DFT results

crystal & theory & remark & log10 of the forward rate constant in s⁻¹ (200 °C) & log10 of the forward rate constant in s⁻¹ (300 °C) & log10 of the forward rate constant in s⁻¹ (400 °C) & log10 of the backward rate constant in s⁻¹ (300 °C, per site at unit coverages) \\
\hline
decomposition of surface-bound NH$_2$N to surface-bound NHN and hydrogen adatom on Ru(0001) & harmonic transition-state theory on RPBE//rev-vdW-DF2 & - & 4.1 & 5.7 & 6.9 & 4.2 \\
the reaction SiOH* → OH* + Si* on Mo(321) & harmonic transition-state theory on optB88-vdW//rev-vdW-DF2 & the same calculation in rev-vdW-DF2 missed its lab check on barriers & 11.7 & 11.9 & 12.0 & 3.2 \\